Computed values

Q: What does revM06 give for PdPtTe₂O₆ (P1̄) (remark: doubtful: it includes the strain energy of another functional's geometry)?
A: The mixing enthalpy with respect to P21/m PdTeO₃ and P21/m PtTeO₃ is -1.316 meV atom⁻¹.